Simulation summary

Within LDA, Ba4Ga3Pb intermetallic [Pmm2] (remark: doubtful: it includes the strain energy of another functional's geometry) is found to have a ΔEf of -0.4 eV/atom.

CuSeO3 [P21/m] was studied in SevenNet-0 (machine-learned potential), where its ΔEf equals -0.5 eV/atom. In experiments on CuSeO3 (orthorhombic, Pbca), the formation enthalpy is -431.5 kJ/mol (298 K).

Within PET-MAD-S 1.6 (machine-learned potential), the barium magnesium fluoride BaMgF2 [R-3m] is found to have a ΔEf of -2.9 eV/atom.

Within PBEsol, La2Ir3RhGe4 [P-4m2] is found to have a ΔEf of -0.8 eV/atom.

Ti4MoCo [Cmmm] was studied in PBEsol, where its ΔEf equals -0.2 eV/atom.

Within MACE-MPA-0 (machine-learned potential), Cd2Hg3S3Se2 [R-3m] is found to have a ΔEf of -0.2 eV/atom.

Ru6Rh6CuNi3 [Fmm2] was studied in r2SCAN, where its ΔEf equals 0.1 eV/atom.

Within PBEsol, Zr4CrMn3 [P4/mmm] (remark: doubtful) is found to have a ΔEf of 0.0 eV/atom.

MgTiCl6 [P3] was studied in LDA (remark: doubtful: it includes the strain energy of another functional's geometry), where its ΔEf equals -1.9 eV/atom.

Ca4BiSe2Cl [I4/mmm] was studied in PBEsol, where its ΔEf equals -1.7 eV/atom.

the zirconium platinum silicide Zr3Pt2Si4 [C2/m] was studied in r2SCAN, where its ΔEf equals -1.0 eV/atom.

cubic HfO2 was studied in r2SCAN, where its ΔEf equals -3.8 eV/atom. As measured, HfO2 (phase not stated) has a formation enthalpy of -1094 kJ/mol.

Within PBEsol, the tantalum antimonide Ta5Sb [Cmmm] is found to have a ΔEf of 0.0 eV/atom.

Within GAM, the strontium hafnium zirconium phosphide Sr2HfZrP4 [P-1] (remark: doubtful: it includes the strain energy of another functional's geometry) is found to have a ΔEf of -0.5 eV/atom.

Within PET-OMAD-S (machine-learned potential), MgZrGa6 intermetallic [C2/m] (C2/m ordering) is found to have a ΔEf of -0.3 eV/atom.

the lutetium tantalum oxide LuTa3O9 [Pnma] was studied in LDA (remark: doubtful: it includes the strain energy of another functional's geometry), where its ΔEf equals -3.4 eV/atom.

the barium molybdenum chloride BaMoCl6 [R-3] was studied in LDA (remark: doubtful: it includes the strain energy of another functional's geometry), where its ΔEf equals -1.6 eV/atom.

TaVIr6 [P-6m2] was studied in PBEsol, where its ΔEf equals -0.6 eV/atom.

Ti2TaMoSe8 [Cm] was studied in r2SCAN+rVV10, where its ΔEf equals -1.0 eV/atom.

AgNiCuAl intermetallic [Pmmm] was studied in revTPSS (remark: doubtful: it includes the strain energy of another functional's geometry), where its ΔEf equals -0.2 eV/atom.

Ti4MoGeSi2 [Cmcm] was studied in PBEsol, where its ΔEf equals -0.5 eV/atom.

the cadmium strontium rhodium oxide CdSr2RhO5 [Immm] was studied in OFR2 (remark: doubtful: it includes the strain energy of another functional's geometry), where its ΔEf equals -1.7 eV/atom.

Within rev-vdW-DF2, the aluminum telluride Al2Te5 [Cmc2_1] is found to have a ΔEf of -0.3 eV/atom.

Within rev-vdW-DF2, the niobium tungsten sulfide NbW2S8 [P-3m1] is found to have a ΔEf of -0.4 eV/atom.